{"formula": "CuAgMnSiTe4", "sg": "No. 82", "case": "on the lattice of CuAgHgSiTe4", "xc": "LDA", "magnetic moment [μB per atom]": 0.62}
{"formula": "WNi3", "sg": "No. 221", "xc": "r2SCAN+SOC", "magnetic moment [μB per atom]": 0.46}